Computed values

r2SCAN on r2SCAN+rVV10 geometries run on W(110)-(2×1) with 0.5 ML of O in threefold hollow sites, surface W atom (bonded to O and 10 W, and to N of the adsorbate; 1.0 Å below the adsorbate-free surface's top heavy atom) beside the adsorbed product of the step SiH3(NiPr2) → SiH3* + NiPr2*, surface concentration Γ = 0.88 nm⁻² (remark: the product may have lower forms) finished: ground-state Bader charge of W = 0.70 e, Bader charge on W in the core-hole state, including the charge of the hole = 0.17 e